According to optB88-vdW//rev-vdW-DF2, the reaction Mo((CH3)3CN)2(N(CH3)2)2* → Mo((CH3)3CN)2(CH3NCH2)(N(CH3)2)* + H* on Si-terminated tetragonal MoSi2(112) precovered with 1.8 (CH3)3CN per nm² (A = 1.65 nm²) (remark: the same calculation in rev-vdW-DF2 missed its lab check on clean surfaces' barriers; the surface itself rearranges; the barrier may be far too high, as the path may not begin at the reactant's lowest pose; only an estimate, as no saddle converged) has an E$_{TS}$ − E$_{IS}$, with the adsorbed reactant as initial state of 0.89 eV. At the optB88-vdW//rev-vdW-DF2 level, *Zn(C$_{2}$H$_{5}$)F → *Zn(C$_{2}$H$_{5}$) + *F over Pt(111) (remark: the same calculation in rev-vdW-DF2 missed its lab check; the top lies below the separated reactants or products) shows an E$_{TS}$ − E$_{IS}$, with the adsorbed reactant as initial state of 0.35 eV and a transition-state energy relative to the gas-phase reactant of -0.88 eV. According to RPBE//rev-vdW-DF2, the reaction H2* → 2 H* on Si-terminated IrSi(011) (axes b < a < c) precovered with 8.9 Cl per nm² (1.57 nm² cell) (remark: the reactant is unbound in this method, so this means little) has an E$_{TS}$ − E$_{IS}$, with the adsorbed reactant as initial state of 0.07 eV. At the optB88-vdW//rev-vdW-DF2 level, *CHCHCHCHCCH → *CHCCHCHCHC + *H over Cu(111) (remark: the same calculation in rev-vdW-DF2 missed its lab check) shows an E$_{TS}$ − E$_{IS}$, with the adsorbed reactant as initial state of 0.56 eV. According to r2SCAN+rVV10//rev-vdW-DF2, adsorbed C$_{2}$H$_{4}$ → adsorbed CH$_{2}$CH + adsorbed H on θ-CuAl$_{2}$(101) with Al/Cu termination (remark: the same calculation in rev-vdW-DF2 missed its lab check) has an E$_{TS}$ − E$_{IS}$, with the adsorbed reactant as initial state of 1.07 eV and a transition-state energy relative to the gas-phase reactant of 0.46 eV. According to RPBE//rev-vdW-DF2, the reaction CH3CH2I* → C2H5* + I* on Mo(110) precovered with 2.3 (EtCp) per nm² (1.75 nm² cell) (remark: the barrier may be too high, as the path starts above the reactants' lowest state; the barrier may be too low, as DFT didn't follow the whole path; the reactant is unbound in this method, so this means little) has an E$_{TS}$ − E$_{IS}$, with the adsorbed reactant as initial state of 0.56 eV. According to r2SCAN+rVV10//rev-vdW-DF2, the reaction SiC(CH3)(CHC(CH3)(O))(O)* → acac* + Si* on Rh(100) (acac: acetylacetonate) (remark: the same calculation in rev-vdW-DF2 missed its lab check) has an E$_{TS}$ − E$_{IS}$, with the adsorbed reactant as initial state of 0.12 eV. At the optB88-vdW//rev-vdW-DF2 level, CF$_{2}$C(O)CC(CF$_{3}$)O* → CF$_{2}$C(O)CC(CF$_{2}$)O* + F* on Al/Cu-terminated η2-CuAl(001) (axes b < c < a) (remark: the same calculation in rev-vdW-DF2 missed its lab check) shows an E$_{TS}$ − E$_{IS}$, with the adsorbed reactant as initial state of 0.40 eV. According to optB88-vdW//rev-vdW-DF2, the reaction Si2H6* → 2 SiH3* on Ru(0001) precovered with 2.5 acac per nm² (1.59 nm² cell, acac: acetylacetonate) (remark: the same calculation in rev-vdW-DF2 missed its lab check on clean surfaces' barriers; an adsorbate has partly split; an adsorbed state may be short-lived; it may split as it lands) has an E$_{TS}$ − E$_{IS}$, with the adsorbed reactant as initial state of 0.49 eV. According to rev-vdW-DF2, the reaction Ir(C2H4)2(acac)* → Ir(CH3C(O)CC(CH3)O)(C2H4)2* + H* on Ir(211) precovered with 7.7 NH per nm² (1.82 nm² cell, acac: acetylacetonate) (remark: this method missed its lab check on clean surfaces' barriers; the barrier may be far too high, as the path may not begin at the reactant's lowest pose) has an E$_{TS}$ − E$_{IS}$, with the adsorbed reactant as initial state of 1.81 eV and a transition-state energy relative to the gas-phase reactant of 0.35 eV. According to RPBE//rev-vdW-DF2, PH$_{2}$* → PH* + H* on Co/Si-terminated CoSi$_{2}$(110) has an E$_{TS}$ − E$_{IS}$, with the adsorbed reactant as initial state of 0.42 eV. At the RPBE//rev-vdW-DF2 level, the reaction cyclo[C(CH2CH3)CH2CH2CH2CH]* → cyclo[C(CH2CH3)CH2CH2CHCH]* + H* on Al-terminated Ni2Al3(10-11) shows an E$_{TS}$ − E$_{IS}$, with the adsorbed reactant as initial state of 1.02 eV and a transition-state energy relative to the gas-phase reactant of 0.63 eV. At the r2SCAN+rVV10//rev-vdW-DF2 level, the reaction Ni(CH2CHCH2)(Cp)* → Ni(CH2CHCH2)* + (Cp)* on Si-terminated NiSi2(111) precovered with 5.2 I per nm² (A = 1.15 nm²) (remark: the same calculation in rev-vdW-DF2 missed its lab check on clean surfaces' barriers; DFT didn't follow the whole path) shows an E$_{TS}$ − E$_{IS}$, with the adsorbed reactant as initial state of 0.92 eV. At the optB88-vdW//rev-vdW-DF2 level, the elementary step MoO$_{2}$Br$_{2}$* → MoO$_{2}$Br* + Br* on the Si-terminated (110) surface of Mo$_{3}$Si at a preadsorbed Si coverage of 8.9 nm⁻² (A = 1.35 nm²) (remark: the same calculation in rev-vdW-DF2 missed its lab check on clean surfaces' barriers) shows an E$_{TS}$ − E$_{IS}$, with the adsorbed reactant as initial state of 0.27 eV, a transition-state energy relative to the gas-phase reactant of -2.46 eV and a TS energy shift, covered minus clean surface, gas-referenced of 0.40 eV. According to optB88-vdW//rev-vdW-DF2, the reaction Ni(CO)4* → Ni(CO)3* + CO* on Ni-terminated δ-Ni2Si(100) (axes b < a < c) precovered with 2.9 N(CH3)2 per nm² (1.05 nm² cell) (remark: the same calculation in rev-vdW-DF2 missed its lab check on clean surfaces' barriers; the layer rearranges into a higher form than its reference, and a lower one may exist; an adsorbed state may be short-lived; it may split as it lands; the saddle is mainly another motion than the bond's breaking) has an E$_{TS}$ − E$_{IS}$, with the adsorbed reactant as initial state of 0.00 eV. According to optB88-vdW//rev-vdW-DF2, the reaction (MeCp)* → cyclo[C(CH2)CHCHCHCH]* + H* on Al-terminated D023-ZrAl3(110) (remark: the same calculation in rev-vdW-DF2 missed its lab check) has an E$_{TS}$ − E$_{IS}$, with the adsorbed reactant as initial state of 1.30 eV.